Calculated properties

- W/o-Hf0.5Zr0.5O2/W stack in short circuit ((001)-oriented Pca2_1 film, (110)-oriented metal), 8 cation planes thick, ordered alloy, bcc W strained to fit the film, abrupt single-domain model, polarization counted from cubic fluorite, with Sr in place of all the outermost cations and 1 O removed for each outermost cation at its top interface, at the bottom electrode: RPBE on r2SCAN+rVV10 geometries (remark: the same calculation in r2SCAN+rVV10 missed its lab check; includes any change in the interface's bonding) switching-induced shift of the electron injection barrier (P away from minus toward the electrode) -0.18 eV
- orthorhombic (Pca2_1) Hf0.5Zr0.5O2(001) ferroelectric capacitor with N-terminated TiN(111) electrodes at zero bias, 8 cation planes thick, ordered alloy, rock-salt TiN strained to fit the film, abrupt single-domain model, polarization counted from cubic fluorite, with 1 O added for each outermost cation at its top interface, at the top electrode: LDA on r2SCAN+rVV10 geometries (remark: the same calculation in r2SCAN+rVV10 missed its lab check; an electrode reconstructed; sensitive to spin; includes any change in the interface's bonding) switching-induced shift of the electron injection barrier (P away from minus toward the electrode) 1.37 eV
- wurtzite-structured Zn0.67Mg0.33O(0001) thin film with rhenium (0001) top and bottom electrodes shorted together, 8 cation monolayers, zigzag-chain minority-cation order, hcp Re epitaxially strained to the film, single-domain state: r2SCAN+rVV10 (remark: this method missed its lab check; an interface reacted; a band edge is near the Fermi level in r2SCAN+rVV10, so carriers may spill into the film; includes any change in the interface's bonding) switching-induced shift of the electron injection barrier (P away from minus toward the electrode) -0.89 eV, effective screening length λ_eff -0.046 Å
- Pt/o-HfO2/Pt stack in short circuit ((001)-oriented Pca2_1 film, (111)-oriented metal), 8 cation monolayers, single-domain state, abrupt contacts to face-centred cubic Pt strained onto the film, P defined relative to centrosymmetric cubic fluorite: RPBE on r2SCAN+rVV10 geometries (remark: the same calculation in r2SCAN+rVV10 missed its lab check; the electrode is strained by up to 6.2%; an electrode reconstructed; includes any change in the interface's bonding) switching-induced shift of the electron injection barrier (P away from minus toward the electrode) -0.54 eV
- a shorted capacitor of polar (Pca21) Hf0.5Zr0.5O2 (001) between Mo(110) electrodes, 8 cation planes thick, ordered alloy, bcc Mo strained to fit the film, abrupt single-domain model, polarization counted from cubic fluorite, with 1/2 O added and 1/2 H added for each outermost cation at its top interface, at the bottom electrode: LDA on r2SCAN+rVV10 geometries (remark: the same calculation in r2SCAN+rVV10 missed its lab check; includes any change in the interface's bonding) switching-induced shift of the electron injection barrier (P away from minus toward the electrode) 0.07 eV
- FE Hf0.5Zr0.5O2(111) (Pca2_1) between (111)-oriented rhodium plates with no voltage across them, 6 cation planes thick, ordered alloy, fcc Rh strained to fit the film, abrupt single-domain model, polarization counted from cubic fluorite, with 1/2 O added for each outermost cation at its top interface, at the bottom electrode: LDA on r2SCAN+rVV10 geometries (remark: the same calculation in r2SCAN+rVV10 missed its lab check; includes any change in the interface's bonding) switching-induced shift of the electron injection barrier (P away from minus toward the electrode) -0.02 eV
- orthorhombic (Pca2_1) Hf0.5Zr0.5O2(001) ferroelectric capacitor with Ta-terminated TaN(111) electrodes at zero bias, 8 cation planes thick, ordered alloy, rock-salt TaN strained to fit the film, abrupt single-domain model, polarization counted from cubic fluorite, with 1/2 O added and 1/2 H added for each outermost cation at its top interface, at the bottom electrode: r2SCAN+rVV10 (remark: this method missed its lab check; an electrode reconstructed; includes any change in the interface's bonding) switching-induced shift of the electron injection barrier (P away from minus toward the electrode) -0.79 eV, effective screening length λ_eff -0.054 Å
- w-Al0.67Sc0.33N(0001) capacitor (Mo(110) electrodes, shorted, V = 0), 8 cation planes thick, ordered alloy with zigzag chains of the rarer cation, bcc Mo strained to fit the film, abrupt single-domain model, with 1/3 N removed and 1/3 O added for each outermost cation at its top interface, at the top electrode: TASK on r2SCAN+rVV10 geometries (remark: the same calculation in r2SCAN+rVV10 missed its lab check; includes any change in the interface's bonding) switching-induced shift of the electron injection barrier (P away from minus toward the electrode) 0.22 eV
- (0001)-oriented wurtzite Al0.67Sc0.33N between short-circuited titanium-terminated TiN(111) electrodes, 8 cation planes thick, ordered alloy with zigzag chains of the rarer cation, rock-salt TiN strained to fit the film, abrupt single-domain model, with Mo in place of the metal of the electrode's first plane at its top interface, at the bottom electrode: PBEsol on r2SCAN+rVV10 geometries (remark: the same calculation in r2SCAN+rVV10 missed its lab check; the electrode is strained by up to 5.6%; an electrode reconstructed; includes any change in the interface's bonding) switching-induced shift of the electron injection barrier (P away from minus toward the electrode) -0.91 eV
- a shorted capacitor of polar (Pca21) Hf0.5Zr0.5O2 (001) between Ir(001) electrodes, 8 cation planes thick, ordered alloy, fcc Ir strained to fit the film, abrupt single-domain model, polarization counted from cubic fluorite: r2SCAN+rVV10 (remark: this method missed its lab check; the electrode is strained by up to 7.4%; an electrode reconstructed; includes any change in the interface's bonding) switching-induced shift of the electron injection barrier (P away from minus toward the electrode) -0.83 eV, effective screening length λ_eff -0.057 Å
- Ru/o-HfO2/Ru stack in short circuit ((111)-oriented Pca2_1 film, (0001)-oriented metal), 6 cation planes thick, hcp Ru strained to fit the film, abrupt single-domain model, polarization counted from cubic fluorite, with 1/2 O removed and 1/2 F added for each outermost cation at its top interface, at the bottom electrode: LDA on r2SCAN+rVV10 geometries (remark: the same calculation in r2SCAN+rVV10 missed its lab check; includes any change in the interface's bonding) switching-induced shift of the electron injection barrier (P away from minus toward the electrode) -0.24 eV
- wurtzite-structured Al0.86Sc0.14N(0001) thin film with cobalt (0001) top and bottom electrodes shorted together, ordered-alloy slab of 8 cation planes, minority cations forming zigzag chains, hcp Co strained to be commensurate with the slab, abrupt single-domain approximation: PBEsol on r2SCAN+rVV10 geometries (remark: the same calculation in r2SCAN+rVV10 missed its lab check; an electrode reconstructed; includes any change in the interface's bonding) switching-induced shift of the electron injection barrier (P away from minus toward the electrode) -0.21 eV
- a shorted capacitor of polar (Pca21) ZrO2 (001) between Ti-ended TiN(111) electrodes, 8 cation planes thick, rock-salt TiN strained to fit the film, abrupt single-domain model, polarization counted from cubic fluorite, with 1/2 N added for each outermost cation at its top interface, at the bottom electrode: PBEsol with a finer k-mesh on r2SCAN+rVV10 geometries (remark: the same calculation in r2SCAN+rVV10 missed its lab check; a band edge is near the Fermi level in r2SCAN+rVV10, so carriers may spill into the film; electrons in the film probably pin an interface's barrier; includes any change in the interface's bonding) switching-induced shift of the electron injection barrier (P away from minus toward the electrode) 0.53 eV
- a shorted capacitor of wurtzite Ga0.67Sc0.33N (0001) between Al-ended RuAl(001) electrodes, 8 cation planes thick, ordered alloy with zigzag chains of the rarer cation, CsCl-type RuAl strained to fit the film, abrupt single-domain model: RPBE on r2SCAN+rVV10 geometries (remark: the same calculation in r2SCAN+rVV10 missed its lab check; includes any change in the interface's bonding) switching-induced shift of the electron injection barrier (P away from minus toward the electrode) 0.21 eV
- VN(001)/P4mm-PbTiO3(001)/VN(001) capacitor under short-circuit boundary conditions, 16 cation planes thick, ending in TiO2 below and PbO above, rock-salt VN strained to fit the film, abrupt single-domain model, at the bottom electrode: RPBE on r2SCAN+rVV10 geometries (remark: the same calculation in r2SCAN+rVV10 missed its lab check; the electrode is strained by up to 5.3%; sensitive to spin; carriers spilled into the film in r2SCAN+rVV10, so barriers and fields reflect a pinned band edge, not the interface; electrons in the film probably pin an interface's barrier; sensitive to the k-mesh; includes any change in the interface's bonding) switching-induced shift of the electron injection barrier (P away from minus toward the electrode) 0.28 eV
- a shorted capacitor of polar (Pca21) Hf0.5Zr0.5O2 (111) between Ru(0001) electrodes, 6 cation planes thick, ordered alloy, hcp Ru strained to fit the film, abrupt single-domain model, polarization counted from cubic fluorite, with In in place of all the outermost cations and 1/2 O removed for each outermost cation at its top interface, at the bottom electrode: LDA on r2SCAN+rVV10 geometries (remark: the same calculation in r2SCAN+rVV10 missed its lab check; includes any change in the interface's bonding) switching-induced shift of the electron injection barrier (P away from minus toward the electrode) -0.10 eV
- Ru/o-ZrO2/Ru stack in short circuit ((111)-oriented Pca2_1 film, (0001)-oriented metal), 6 cation planes thick, hcp Ru strained to fit the film, abrupt single-domain model, polarization counted from cubic fluorite, with 1/2 O added for each outermost cation at its top interface, at the top electrode: PBEsol on r2SCAN+rVV10 geometries (remark: the same calculation in r2SCAN+rVV10 missed its lab check; includes any change in the interface's bonding) switching-induced shift of the electron injection barrier (P away from minus toward the electrode) -0.10 eV
- shorted capacitor of wurtzite Al0.67Sc0.33N (0001) on Ti-ended TiN(111) and under W(110), 8 cation planes thick, ordered alloy with zigzag chains of the rarer cation, rock-salt TiN and bcc W strained to fit the film, abrupt single-domain model, at the bottom electrode: PBEsol on r2SCAN+rVV10 geometries (remark: the same calculation in r2SCAN+rVV10 missed its lab check; the bottom electrode is strained by up to 5.6%; includes any change in the interface's bonding) switching-induced shift of the electron injection barrier (P away from minus toward the electrode) -1.00 eV
- FE HfO2(111) (Pca2_1) between (111)-oriented nickel plates with no voltage across them, 6 cation monolayers, single-domain state, abrupt contacts to face-centred cubic Ni strained onto the film, P defined relative to centrosymmetric cubic fluorite: PBEsol with a finer k-mesh on r2SCAN+rVV10 geometries (remark: the same calculation in r2SCAN+rVV10 missed its lab check; includes any change in the interface's bonding) switching-induced shift of the electron injection barrier (P away from minus toward the electrode) -0.03 eV
- a shorted capacitor of wurtzite AlN (0001) between Ru(0001) electrodes, 8 cation planes thick, hcp Ru strained to fit the film, abrupt single-domain model, with 1/3 N added for each outermost cation at its top interface, at the bottom electrode: PBEsol with a finer k-mesh on r2SCAN+rVV10 geometries (remark: the same calculation in r2SCAN+rVV10 missed its lab check; includes any change in the interface's bonding) switching-induced shift of the electron injection barrier (P away from minus toward the electrode) -0.08 eV
- (0001)-oriented wurtzite Zn0.67Mg0.33O between short-circuited zirconium-terminated ZrN(111) electrodes, single-domain film 8 cation planes thick, less abundant cation ordered in zigzag chains, ZrN in the rock-salt structure strained to match the film: RPBE on r2SCAN+rVV10 geometries (remark: the same calculation in r2SCAN+rVV10 missed its lab check; an interface reacted; carriers spilled into the film in r2SCAN+rVV10, so barriers and fields reflect a pinned band edge, not the interface; includes any change in the interface's bonding) switching-induced shift of the electron injection barrier (P away from minus toward the electrode) 0.67 eV